Computed values

Crystal  System  Functional  Remark  Mean polar off-centring of tin along the a axis [Å]  b component of the average Sn polar displacement [Å]  Mean polar displacement Δ_Sn along c [Å]  P_ion (formal charges) [μC/cm2]
Ruddlesden-Popper-type Sr5Sn4O13  orthorhombic Cmc2_1, stress-free, axes of the undistorted Ruddlesden-Popper cell, a ≤ b  DFT (LDA)  not checked against measurements  0.003  0.003  0.000  2.3